Calculated properties

We ran HISS on tetragonal NaBTiO4 (No. 82) and found that its mean electron mass is 2.89 electron masses. We ran HSE06 on tetragonal ordered Cd0.25Zn0.75Se (No. 115) ((110) plane strained biaxially by -1.5%) and found that its volume is 24.2 Å³ per atom. When trigonal ordered W0.75Mo0.25S0.75Se1.25 (No. 156) is calculated with r2SCAN+D3(BJ), the lowest optical phonon at the zone centre (negative if imaginary) is 16.66 cm⁻¹. We ran LDA on trigonal Co2LaMgP2 (No. 164) and found that its volume is 15.0 Å³ per atom.